| Crystal | Space group | System | Functional | Remark | Result |
|---|---|---|---|---|---|
| Nb5In3 | Cmmm | - | HSE06 | - | ΔHf -0.07 eV atom⁻¹ |
| TiCoAl | I4mm | -0.5% uniaxial strain along [001] | LDA | - | calculated band gap 0.00 eV |
| Au1 K5 O2 S1 | P4/mmm | - | r²SCAN | without LO-TO splitting | top zone-centre optical mode 614 cm^-1 |
| Sr5Ga | P4/mmm | - | HISS | - | average DOS within approximately ±0.2 eV of the Fermi level 0.777 states/eV per atom |
| Ge1 O4 Zr1 | Cmmm | under uniaxial strain of -1.5% in the [100] direction | LDA | - | calculated minimum vertical band gap 1.323 eV |
| Ni1 Ru2 W1 | P4/mmm | cell parameters taken from NbRu2Ni | GGA-PBEsol | - | average DOS within approximately ±0.2 eV of the Fermi level 0.639 states/eV per atom; mean Fermi speed 4.295 10⁵ m/s; highest spin moment of any atom 0.000 μB |
| Cd1 In1 P1 Se1 | R3m | - | r²SCAN | - | bulk elastic modulus 60 GPa |
| LaYTl2S4 | P2/m | +0.8% biaxial strain in the (001) plane | MS1 | - | cell volume per atom 28.4 A^3/atom |